Calculated properties

formula; case; functional; remark; mean O–Cu bond distance between adsorbate and surface [Å]; average Bader partial charge of the largest surface-bound fragment of a molecule [e]; dipole moment change per cell with respect to the uninhibited surface (positive end outward = positive) [e Å]
bare Cu(111); full inhibitor layer of phenol (bound by phenol → C6H5O* + ½ H2), 1.48 nm² cell, 4.7 molecules per nm²; r2SCAN+rVV10; the full layer is bonded otherwise than a lone molecule; 2.04; -0.63; 0.75